| Formula | Case | Theory | Distance from the Bi atom to its nearest neighbour, Te (charge +1) [Å] | Displacement of the Bi atom from the lattice site (charge +1) [Å] | Distance from the Bi atom to its nearest neighbour, Te (charge 0) [Å] | Displacement of the Bi atom from the lattice site (charge 0) [Å] | Distance from the Bi atom to its nearest neighbour, Zn (charge -1) [Å] | Displacement of the Bi atom from the lattice site (charge -1) [Å] |
|---|---|---|---|---|---|---|---|---|
| cubic ZnTe | zinc-site bismuth | hybrid DFT (HSE06) | 2.94 | 0.16 | 2.91 | 1.06 | 2.71 | 1.05 |